## Ti2LiCO2 [P6_3/mmc]
r²SCAN results
E_form: -2.1 eV/atom

## MnNi9O10 [C2/m]
r²SCAN+U results
E_form: -1.3 eV/atom

## AgHf2Te [P4/nmm]
r²SCAN results
E_form: -0.5 eV/atom

## CsPd2S3 [R-3m]
r²SCAN+rVV10 results
E_form: -0.8 eV/atom

## osmium ditelluride (OsTe2) [Pnnm]
r²SCAN+rVV10 results
E_form: -0.2 eV/atom

## LiPtRhO4 [P2/m]
r²SCAN results
E_form: -1.0 eV/atom

## CuNd2CsSe4 [Cmcm]
HSE06 results
E_form: -1.7 eV/atom

## Al3FeAc4O12 [R-3m]
r²SCAN+U results
E_form: -3.5 eV/atom

## AlRuCoSi [P4/nmm]
r²SCAN results
E_form: -0.6 eV/atom

## NbSc3C3 [Pm-3m]
r²SCAN results
E_form: -0.7 eV/atom

## Cu2Ba3O5 [Immm]
r²SCAN results
E_form: -2.0 eV/atom

## CsRb2CaH5 [Immm]
r²SCAN+rVV10 results
E_form: -0.4 eV/atom

## Zn14Cd7Mg13SiSe35 [P1]
HSEsol results
E_form: -1.0 eV/atom

## TaHfSc2NaN5 [Cm]
r²SCAN results
E_form: -1.7 eV/atom

## Pb2TiOF6 [C2/m]
r²SCAN results
E_form: -2.9 eV/atom

## ReVTe2O12 [P2_1]
r²SCAN+rVV10 results
E_form: -1.5 eV/atom

## Au2Ir2RhZr [C2/m]
LDA results
E_form: -0.4 eV/atom

## Ti2ScCuS6 [P312]
r²SCAN results
E_form: -1.5 eV/atom

## Ta3Sb5O16 [P1]
r²SCAN results
E_form: -2.1 eV/atom

## TaRu2O6 [P4_2/mnm]
r²SCAN results
E_form: -1.9 eV/atom

## ThSiC2 [Cmce]
r²SCAN results
E_form: -0.2 eV/atom

## Zr2NbCN2 [I4/mmm]
r²SCAN results
E_form: -1.5 eV/atom

## Nb14Sr5O28 [P-6]
r²SCAN results
E_form: -2.8 eV/atom

## AgPN2 [I-42d]
r²SCAN results
E_form: -0.2 eV/atom

## InPtIrBa5 [Ima2]
r²SCAN results
E_form: -0.5 eV/atom

## HfSrTlSbO6 [F-43m]
r²SCAN results
E_form: -2.5 eV/atom

## AuPO3 [C2/c]
r²SCAN+rVV10 results
E_form: -1.5 eV/atom

## In2Zn16O19 [Immm]
r²SCAN results
E_form: -1.6 eV/atom

## ReZrN3 [Cmcm]
r²SCAN results
E_form: -0.8 eV/atom

## Al4La4BaLi10SiO20 [Cm]
HSE06 results
E_form: -2.8 eV/atom

## CsB3H [I4/mmm]
PBEsol results
E_form: -0.2 eV/atom

## BaGeO3 [Pnma]
r²SCAN results
E_form: -2.4 eV/atom